Ru substituting for Ni at the coincidence interface of NiAl(110) with Ta-terminated WC-type TaN(0001), one solute atom per 1.51 nm², matched at 13:20 surface cells, rotated by 16.1°, TaN strained by 1.5% and -0.6%
functional: r2SCAN
remark: not checked against measurements; an idealized interface, with no sites tried inside the TaN; the host has moments that may be an artifact; the conductor would break within itself first
free-surface segregation energy from a substitutional site in bulk NiAl (negative if bound) (solute on the TaN fracture surface): 0.73 eV

Mo substituting for Al at the coincidence interface of NiAl(110) with N-terminated wurtzite AlN(000$\bar{1}$), one solute per 0.93 nm² of interface, lattice-matched at 8:11 surface cells with a 12.4° twist, mismatch strain of 3.7% and -2.7% taken up by AlN
functional: r2SCAN
remark: not checked against measurements; an idealized interface, with no sites tried inside the AlN; the conductor would break within itself first
free-surface segregation energy from a substitutional site in bulk NiAl (negative if bound) (solute on the NiAl fracture surface): -0.60 eV